First-principles data

At the hybrid DFT (HSE06) level, the (11-20) face of trigonal LiTl2GaF6 in P-3m1 (thickness t = 11.7 Å) shows a surface energy γ of 0.07 J m⁻².
According to hybrid DFT (HSE06), the (110) face of orthorhombic Sb2OS2 in Cmc21 (thickness t = 11.1 Å) has an electron affinity of 3.83 eV.
According to DFT-PBEsol, the (100) face of tetragonal YZnSn2 in P4/nmm (thickness t = 8.6 Å) has an E_vac − EF of 3.90 eV.
According to MS-B86bl, a neutral Sr-on-Ca antisite in SrCaAuSi3 in Fmmm (24-atom cell) has a density of states N(E) averaged over approximately EF ± 0.4 eV of 0.203 states/eV per atom.
At the DFT-PBEsol level, a substitutional hafnium impurity at the tungsten site (Hf_W) in tetragonal Ta3W in P4/mmm (sublattice concentration 1/8) shows a substitutional energy of 0.55 eV.
At the DFT-PBEsol level, triclinic ScMg2Cu2 in P-1 shows a V/N of 18.1 A^3/atom.
At the DFT-PBEsol level, a (010)-cut slab of RhCu5 (thickness ≈ 7 Å) shows an E_vac − EF of 4.85 eV.
According to vdW-DF-C09, a substitutional titanium impurity at the vanadium site (Ti_V) in tetragonal HfV2WO10 in P4 (sublattice concentration 1/4) (remark: doubtful: the run may have ended in a false, metastable or unconverged electronic or spin state) has a total spin magnetic moment of the cell of 0.180 μB and a largest on-site spin moment of 0.049 μB.
According to r²SCAN+SOC, the (10-11) face of rhombohedral ZrTa2Ir2Ga2 in R-3m (thickness t = 7.4 Å) has a density of states N(E) averaged over approximately EF ± 0.2 eV of 0.658 states/eV per atom.
At the DFT-PBEsol level, the (110) face of cubic TaMn2Si in Fm-3m (thickness t = 4.1 Å) shows an average distance from each atom to its closest neighbor of 2.439 Å, a film thickness t from the outermost nuclear positions of 2.301 Å and a shortest nearest-neighbor distance of 2.437 Å.
According to mBEEF, a (001)-cut slab of MgRhZn (≈14-Å-thick layer, indices in the ordered crystal's lattice basis) has an E_vac − EF of 3.93 eV.
According to DFT (r2SCAN), the (101) face of tetragonal Ca4PdAg in P4/mcc (thickness t = 9.5 Å) has an average distance from each atom to its closest neighbor of 2.950 Å, a film thickness t from the outermost nuclear positions of 8.170 Å and a shortest nearest-neighbor distance of 2.814 Å.
At the DFT-PBEsol level, a substitutional barium impurity at the lanthanum site (Ba_La) in monoclinic La2YLuO6 in P21/c (sublattice concentration 1/8) shows a cell parameter a of 5.842 Å, a unit-cell parameter b of 6.015 Å, a unit cell dimension c of 10.23 Å, an average distance from the impurity site to the 6 nearest atoms of 2.744 Å and a change in cell volume per atom of 0.880 %.
According to hybrid DFT (HSE06), a (110)-cut slab of Sc2RuIr (≈9 Å thick, Ir → Co substitution at the outermost Ir sites) has a theoretical energy gap of 0.00 eV.
At the DFT-PBEsol level, a substitutional carbon impurity at the nitrogen site (C_N) (site 3 of 6) in trigonal TaW2N3 in P3m1 (sublattice concentration 1/24) shows a substitutional energy of 1.53 eV.
According to MS-PBEl, the (001) surface of CaV2O6 in C2/c (5.6 Å film) has an electron affinity of 5.10 eV.